Na4Mg2Zn2SbAs3 in Fmm2 by GGA-PBEsol -> enthalpy of formation -0.34 eV per atom